We ran r2SCAN on an O atom (bonded to 2 In and 1 Ga; 2.81 Å from the defect) at an O vacancy (charge 0; the missing O was bonded to 1 In, 2 Ga and 1 Zn; nearest metals Ga at 1.5 Å, Ga at 1.7 Å, Zn at 2.2 Å, In at 2.4 Å and Ga at 3.5 Å) in amorphous InGaZnO$_4$ (remark: such values missed their lab check; a learned potential made the glass) and found that its C_Q(¹⁷O) is 4.54 MHz and its electric field gradient asymmetry parameter is 0.37.